an extra Ni atom in amorphous Nb2O5, mean over cells' lowest sites | r²SCAN (remark: not checked against measurements; a learned potential made the glass) | triple donor level (3+/2+) above E<sub>v</sub> 1.05 eV
substitutional Zr at a site 3.0 Å below the Ru(10-10) surface | rev-vdW-DF2 | Zr height above the topmost atoms of the clean surface -2.97 Å | distance of Zr from the ideal lattice position 0.04 Å | shortest Zr–Ru distance 2.70 Å | q<sub>Bader</sub>(Zr) 1.42 e | maximum atomic displacement d<sub>max</sub> in the host 0.10 Å
Ni(111) with a single adatom, reaction Ni* + 2 HCOOH(g) → Ni(HCOO)2(g) + H2(g) at the added Ni atom (originally bonded to 3 Ni), simulation cell with a 1.30 nm² cross-section parallel to the surface | RPBE//r2SCAN+rVV10 (remark: not checked against measurements; another spin state is close in energy) | energy change of the overall reaction per etched atom 0.74 eV
solid Os(C17H29)(CO)2H (C17H29 has SMILES CC(C)c1c[c-](C(C)C)c(C(C)C)c1C(C)C), molecular crystal, space group C2/c, 4 formula units per primitive cell, hypothetical packing copied from the Ru analogue, an ordered model of a disordered crystal | rev-vdW-DF2 | crystal density 1.725 g/cc | lattice parameter along the unique axis 15.879 Å | lowest Γ-point optical phonon wavenumber 28 cm-1
aqueous-phase process H<sub>3</sub>PO<sub>4</sub> + Si(OH)<sub>3</sub>(NHSiF<sub>3</sub>) → Si(OH)<sub>3</sub>(NH<sub>2</sub>) + SiF<sub>3</sub>(OP(O)(OH)<sub>2</sub>), solutes in molecular (undissociated) form, 1 M in pure water, implicit solvation only | PBE0-D3(BJ)/SMD//B3LYP-D4 (remark: checked against only a few measurements) | ΔG<sub>rxn</sub> at 25 °C -5.9 kJ mol⁻¹
Si on Se's site in free-standing monolayer 1T-ZrSe2 | dielectric-dependent range-separated hybrid r2SCAN (remark: depends on the cell's size; one charge is never the lowest in HSE06 (negative U); a charge is only barely stable; such values missed their lab check) | acceptor level (0/-) above E<sub>v</sub> 1.26 eV | acceptor level (0/-) below E<sub>c</sub> 0.56 eV | ε(0/-1) vs. vacuum -5.23 eV
N2O adsorbed on Mo(110) precovered with 4.5 N(CH3)2 per nm², 1.12 nm² cell | rev-vdW-DF2 (remark: an adsorbed state may be short-lived; it may split as it lands) | net Bader charge of the adsorbate -1.50 e | ΔΦ (after minus before adsorption) 0.38 eV | top harmonic vibrational frequency of the adsorbed species 1256 cm-1
MgO [Fm-3m], Sc on Mg's site next to interstitial H, charge 0 | r²SCAN | mean Bader charge per atom for 3 O atoms lying 1.9 Å from the defect center -1.59 e | mean Bader charge per atom for 3 Mg atoms lying 2.3 Å from the defect center 1.67 e | mean Bader charge per atom for 3 O atoms lying 2.8 Å from the defect center -1.62 e | Bader effective charge of an individual O atom at a distance of 2.9 Å from the defect center -1.64 e | mean Bader charge per atom for 4 Mg atoms lying 3.2 Å from the defect center 1.66 e | Bader effective charge of an individual Mg atom at a distance of 4.3 Å from the defect center 1.67 e
(2×1) Ge(100) with one hydrogen atom chemisorbed on each atom of the surface dimers, etch step (*Ge)2(*GeH)Ge(NH2) + HCl(g) → (*Ge)2GeCl(NH2) + *GeH2 (HCl breaking the Ge-Ge dimer bond), computational cell spanning 1.28 nm² in the surface plane | RPBE//r2SCAN+rVV10 (remark: r2SCAN+rVV10 missed its lab check on barriers; a higher saddle may lie on the way; a proton is already shared or passed in the adsorbed state) | energy barrier from the adsorbed reactants to the transition state 1.61 eV
Cl diffusion along the coincidence interface of Mo(110) with Si-terminated 3C-SiC(111), 6:5 surface unit cells, twist angle 19.5°, in-plane strain in SiC of 2.3% and 0.2% | RPBE (remark: the same calculation in r2SCAN missed its lab check; an idealized interface) | activation energy for diffusion along [-111] (including any defect formation energy) 2.28 eV | activation energy for diffusion along [1-12] (including any defect formation energy) 2.72 eV
Si-doped 2H-WS<sub>2</sub> (P63/mmc) with 2.08% of S sites substituted (7.7×10²⁰ cm⁻³), layered bulk, periodic dopants (q = 0), undoped r2SCAN+rVV10 cell, w/o SOC | HSE06 on r2SCAN+rVV10 geometries (remark: not checked against measurements) | separation above the conduction band edge of the valley at 0.25 of the way from K to H, undoped host 0.122 eV | doping-induced change in the energy of the electron valley at 0.25 along the K→H line above the conduction band edge 0.024 eV
MoO<sub>2</sub>Cl<sub>2</sub> adsorbed on Si-terminated Mo<sub>3</sub>Si(110) precovered with 14.8 H per nm², 1.35 nm² of surface per periodic cell | optB88-vdW//rev-vdW-DF2 (remark: the same calculation in rev-vdW-DF2 missed its lab check on clean surfaces; the layer rearranges into a higher form than its reference, and a lower one may exist; an adsorbed state may be short-lived; it may split as it lands) | adsorption energy penalty vs. the clean surface (positive = weaker binding) 0.72 eV
C-type Sc<sub>2</sub>O<sub>3</sub>, Ni<sub>Sc</sub> center, at the 8a Wyckoff position, CN = 6 (O), d<sub>avg</sub> = 2.12 Å, growth conditions most favourable for incorporation, Δμ(Ni) = -1.31 eV, Δμ(Sc) = -8.01 eV, zero = pure element | r2SCAN with HSE06 band edges (remark: not checked against measurements) | E<sub>f</sub>(q = +1, E<sub>F</sub> = E<sub>VBM</sub>) -0.59 eV | E<sub>f</sub>(q = 0, E<sub>F</sub> = E<sub>VBM</sub>) 1.13 eV | E<sub>f</sub>(q = -1, E<sub>F</sub> = E<sub>VBM</sub>) 3.09 eV | E<sub>f</sub>(q = -2, E<sub>F</sub> = E<sub>VBM</sub>) 8.44 eV | E<sub>f</sub>(q = -3, E<sub>F</sub> = E<sub>VBM</sub>) 13.65 eV | ΔH<sub>f</sub> (E<sub>F</sub> = E<sub>VBM</sub> + E<sub>g</sub>/2) 0.24 eV
4H-SiC [P6<sub>3</sub>mc], (Mg<sub>Si</sub> + Si<sub>C</sub>) complex, Si at the h site, C at the k site, total moment 2 μB for q = +2 and 1 μB for q = +1, metastable geometry for q = +2 | HSE (remark: it has rearranged away from the named sites; one charge is never the lowest (negative U)) | double donor level (2+/+) above E<sub>v</sub> 0.81 eV | double donor level (2+/+) below E<sub>c</sub> 2.33 eV
formation of Al(CH<sub>3</sub>CH(CH<sub>2</sub>)CH<sub>3</sub>)* and (Cp)* from Al(CH<sub>3</sub>CH(CH<sub>2</sub>)CH<sub>3</sub>)(Cp)* on RuAl(110) with a terminating layer of Al and Ru atoms | RPBE//rev-vdW-DF2 (remark: an adsorbate's ring lies on the surface, and has nearly left its metal) | forward activation barrier from the adsorbed reactant 0.07 eV
amorphous oxide of In and Zn in the atomic ratio 2:1, In atom (bonded to 6 O; 3.46 Å from the defect) at an O vacancy (charge +2; the missing O was bonded to 3 In; nearest metals In at 2.4 Å, In at 2.5 Å, Zn at 2.8 Å, In at 3.2 Å and In at 3.4 Å) | HSE06 on r2SCAN geometries (remark: such values missed their lab check, which had only other elements; a learned potential made the glass) | ¹¹⁵In NMR quadrupolar coupling parameter C_Q -155 MHz